compound & symmetry & method & remark & ΔH$_{mix}$ relative to InGa$_2$Se$_3$ (C2/m) and InAl$_2$Se$_3$ (C2/m) [meV/atom] \\
\hline
InAlGaSe$_3$ (indium aluminum gallium selenide) & Cm & r²SCAN+rVV10 & doubtful: it includes the strain energy of another functional's geometry & -4.667 \\